DFT results

compound, space group, method, result
InAl5Sb6, "Cm, #8", HSE06 hybrid DFT, computed energy band gap 0.97 eV
MgGe2Br6, "Pa-3, #205", r2SCAN meta-GGA, frequency of the most intense Raman mode above 50 cm⁻¹ 231 1/cm; absolute Raman efficiency of the dominant line at wavenumbers greater than 50 cm⁻¹ 272.1 10⁻⁹ per cm and steradian; Raman efficiency summed over all non-longitudinal modes above 50 cm⁻¹ 903.8 10⁻⁹ per cm and steradian; area of the dominant Raman line normalised to that of the whole spectrum 30 %; highest zone-centre vibrational wavenumber excluding the longitudinal-optical (LO) shift 254 1/cm